crystal; symmetry; case; method; remark; substitution energy E_sub [eV]
MgZnGa; P6̄m2; Ag substitutional on Zn (Ag_Zn), sublattice concentration 1/12; GGA-PBEsol; doubtful: the cell's symmetry or starting geometry may have kept it from a lower structure; -0.21